DFT results

According to r²SCAN, an O atom (bonded to 2 In and 1 Ga; 3.53 Å from the defect) at interstitial H (charge -1; as H on metal; nearest metals Ga at 1.6 Å, Ga at 1.8 Å, Ga at 2.9 Å, Ga at 3.1 Å and In at 3.2 Å) in amorphous In-Ga oxide (In:Ga = 1:2) (remark: not checked against measurements; a learned potential made the glass; usually not the lowest form at this charge; includes a lasting rearrangement of the glass; without the cell's charged background, about 0.2 eV higher per unit of positive charge; with the core hole its sign may differ) has an initial-state O 1s binding-energy shift (relative to its element's mean in the defect-free film) of -0.31 eV and an initial-state O 1s binding-energy shift (relative to the same atom without the defect) of 0.02 eV.